First-principles data

YGa2AlN4 in C2/m; r2SCAN; average volume per atom 10.9 Å³/atom
Ca2Pd2GaSn3 in Cm; r2SCAN; average distance from the Ga site to its 7 nearest neighbors 2.899 Å